{"formula": "NdOCl", "sg": "P4/nmm", "case": "Se on Cl's site", "xc": "r²SCAN with HSE06 band edges", "emission FWHM at 300 K for electron capture in charge state 0 [eV]": 0.53}
{"formula": "orthorhombic Al₄SnO₇", "sg": "Pmn2₁, No. 31", "case": "F_O, site 4b at 0.15 0.2 0.66", "xc": "r²SCAN with HSE06 band edges", "free-to-bound emission linewidth at 300 K (hole capture in charge state 0) [eV]": 0.76}
{"formula": "rhombohedral CaSc₂TiO₆", "sg": "R3, No. 146", "case": "La_Ca", "xc": "r²SCAN with HSE06 band edges", "remark": "further charges may be stable", "free-to-bound emission linewidth at 300 K (hole capture in charge state 0) [eV]": 0.65}
{"formula": "HfGe2O6", "sg": "C2/c", "case": "Mn on Hf's site", "xc": "r²SCAN with HSE06 band edges", "remark": "further charges may be stable", "free-to-bound emission linewidth at 300 K (hole capture in charge state -1) [eV]": 0.69}
{"formula": "double perovskite Sr₂InTaO₆", "case": "Pr_Sr", "xc": "r²SCAN with HSE06 band edges", "free-to-bound emission linewidth at 300 K (hole capture in charge state 0) [eV]": 0.68}
{"formula": "orthorhombic HfSnS₃", "sg": "Pnma, No. 62", "case": "Va_S, site 4c at 0.27 0.25 0.22", "xc": "r²SCAN+rVV10 with HSE06 band edges", "remark": "further charges may be stable", "free-to-bound emission linewidth at 300 K (hole capture in charge state 0) [eV]": 0.30}
{"formula": "α-Ga2O3", "sg": "R-3c", "case": "Tm on Ga's site", "xc": "r²SCAN with HSE06 band edges", "emission FWHM at 300 K for electron capture in charge state +1 [eV]": 0.70}
{"formula": "normal spinel Mg₂TiO₄", "sg": "Fd-3m, No. 227", "case": "Mgᵢ", "xc": "r²SCAN with HSE06 band edges", "remark": "further charges may be stable", "free-to-bound emission linewidth at 300 K (hole capture in charge state +1) [eV]": 0.69}
{"formula": "monoclinic La₃ONS₂", "sg": "C2/m, No. 12", "case": "P_S, site 4i at 0.37 0 0.52", "xc": "r²SCAN with HSE06 band edges", "remark": "further charges may be stable", "emission FWHM at 300 K for electron capture in charge state 0 [eV]": 0.40}
{"formula": "Mg2SiO4", "sg": "Fd-3m", "case": "Al on Si's site", "xc": "r²SCAN with HSE06 band edges", "remark": "further charges may be stable", "emission FWHM at 300 K for electron capture in charge state 0 [eV]": 0.78}
{"formula": "monoclinic Rb₂SrThS₄", "sg": "P2/m, No. 10", "case": "Li_Sr", "xc": "r²SCAN+rVV10 with HSE06 band edges", "emission FWHM at 300 K for electron capture in charge state 0 [eV]": 0.46}
{"formula": "hexagonal SrAl₂O₄", "sg": "P6₃, No. 173", "case": "Va_O, site 6c at 0.09 0.37 0.51", "xc": "r²SCAN with HSE06 band edges", "remark": "further charges may be stable", "free-to-bound emission linewidth at 300 K (hole capture in charge state 0) [eV]": 0.80}
{"formula": "monoclinic Lu₂Si₂O₇", "sg": "C2/m, No. 12", "case": "As_Si", "xc": "r²SCAN with HSE06 band edges", "free-to-bound emission linewidth at 300 K (hole capture in charge state -1) [eV]": 0.76}
{"formula": "orthorhombic SiB₃", "sg": "Imma, No. 74", "case": "N_Si, site 8i at 0.23 0.25 0.56", "xc": "r²SCAN with HSE06 band edges", "remark": "further charges may be stable", "free-to-bound emission linewidth at 300 K (hole capture in charge state -1) [eV]": 0.28}
{"formula": "monoclinic InGa₂Te₃", "sg": "C2/m, No. 12", "case": "I_Te, site 4i at 0.47 0 0.68", "xc": "r²SCAN+rVV10 with HSE06 band edges", "free-to-bound emission linewidth at 300 K (hole capture in charge state -1) [eV]": 0.29}
{"formula": "monoclinic MgPSeS₂", "sg": "C2/m, No. 12", "case": "As_S", "xc": "r²SCAN+rVV10 with HSE06 band edges", "remark": "further charges may be stable", "emission FWHM at 300 K for electron capture in charge state 0 [eV]": 0.38}
{"formula": "Mg2Sn2As3P", "sg": "C2", "case": "As vacancy, site 2a at 0 0.26 0", "xc": "r²SCAN+rVV10 with HSE06 band edges", "free-to-bound emission linewidth at 300 K (hole capture in charge state -1) [eV]": 0.27}
{"formula": "orthorhombic BaGaF₅", "sg": "P2₁2₁2₁, No. 19", "case": "Y_Ba", "xc": "r²SCAN with HSE06 band edges", "free-to-bound emission linewidth at 300 K (hole capture in charge state -1) [eV]": 0.88}
{"formula": "Ba4Hf3O10", "sg": "I4/mmm", "case": "Nb on Hf's site, site 2a at 0 0 0", "xc": "r²SCAN with HSE06 band edges", "free-to-bound emission linewidth at 300 K (hole capture in charge state 0) [eV]": 0.67}
{"formula": "monoclinic La₂ScAlO₆", "sg": "P2₁/c, No. 14", "case": "Eu_La", "xc": "r²SCAN with HSE06 band edges", "free-to-bound emission linewidth at 300 K (hole capture in charge state -1) [eV]": 0.53}
{"formula": "orthorhombic La₄Bi₂S₉", "sg": "Pnma, No. 62", "case": "Va_Bi, site 4c at 0.43 0.25 0.44", "xc": "r²SCAN+rVV10 with HSE06 band edges", "remark": "further charges may be stable", "emission FWHM at 300 K for electron capture in charge state -2 [eV]": 0.37}
{"formula": "tetragonal Ga₂TeS₂", "sg": "I4₁md, No. 109", "case": "N_S", "xc": "r²SCAN+rVV10 with HSE06 band edges", "remark": "further charges may be stable", "emission FWHM at 300 K for electron capture in charge state 0 [eV]": 0.42}
{"formula": "Ba2TiS4", "sg": "Pnma", "case": "P on S's site, site 4c at 0.19 0.25 0.4", "xc": "r²SCAN+rVV10 with HSE06 band edges", "emission FWHM at 300 K for electron capture in charge state 0 [eV]": 0.41}
{"formula": "rhombohedral ScInO₃", "sg": "R-3, No. 148", "case": "Va_O", "xc": "r²SCAN with HSE06 band edges", "remark": "further charges may be stable", "free-to-bound emission linewidth at 300 K (hole capture in charge state +1) [eV]": 0.61}
{"formula": "BaCaMgSbP", "sg": "Cmc21", "case": "Mg vacancy", "xc": "r²SCAN+rVV10 with HSE06 band edges", "remark": "further charges may be stable", "emission FWHM at 300 K for electron capture in charge state +2 [eV]": 0.31}
{"formula": "orthorhombic YF₃", "case": "Ca_Y", "xc": "r²SCAN with HSE06 band edges", "remark": "further charges may be stable", "emission FWHM at 300 K for electron capture in charge state 0 [eV]": 1.01}
{"formula": "tetragonal Hf₃TiO₈", "sg": "I-42m, No. 121", "case": "Va_O, site 8i at 0.21 0.21 0.16", "xc": "r²SCAN with HSE06 band edges", "free-to-bound emission linewidth at 300 K (hole capture in charge state 0) [eV]": 0.61}
{"formula": "orthorhombic BPS₄", "sg": "I222, No. 23", "case": "Va_S", "xc": "r²SCAN+rVV10 with HSE06 band edges", "remark": "further charges may be stable", "emission FWHM at 300 K for electron capture in charge state +1 [eV]": 0.50}
{"formula": "triclinic MgGe₂O₅", "sg": "P-1, No. 2", "case": "Mg_Ge, site 1b at 0 0 0.5", "xc": "r²SCAN with HSE06 band edges", "emission FWHM at 300 K for electron capture in charge state -1 [eV]": 0.73}
{"formula": "monoclinic Si₂SeS₃", "sg": "Cm, No. 8", "case": "Ni_Si", "xc": "r²SCAN+rVV10 with HSE06 band edges", "free-to-bound emission linewidth at 300 K (hole capture in charge state -2) [eV]": 0.30}
{"formula": "2H-MoS2", "sg": "P63/mmc", "case": "Re on Mo's site", "xc": "r²SCAN+rVV10 with HSE06 band edges", "free-to-bound emission linewidth at 300 K (hole capture in charge state 0) [eV]": 0.23}
{"formula": "alpha-Al₂O₃", "sg": "R-3c, No. 167", "case": "Zn_Al", "xc": "DFT-HSE06", "remark": "further charges may be stable", "emission FWHM at 300 K for electron capture in charge state 0 [eV]": 0.64}